* clean Ru(0001), surface Ru atom (bonded to 9 Ru, and to C and O of the adsorbate; 0.1 Å above the adsorbate-free surface's top heavy atom) beside intact adsorbed acetone, coverage = 0.99/nm2: r2SCAN ΔSCF on r2SCAN+rVV10 geometries Ru 3d5/2 XPS peak position on a Fermi-referenced binding-energy scale calibrated with one measured line 279.87 eV, Ru 3d5/2 binding energy shift relative to the substrate peak -0.13 eV, initial-state component of the Ru 3d5/2 binding energy shift with respect to the substrate line -0.10 eV, Ru 3d5/2 core-level shift from the substrate line (final-state part only) -0.03 eV
* gas-phase dissociative ionization e⁻ + Sn(OMe)3 → Sn(OMe)2 + OCH3⁺ (rearranged) + 2 e⁻: CCSD(T)//ωB97X-D3(BJ) (remark: not checked against measurements) thermochemical threshold Eth(0 K) 8.37 eV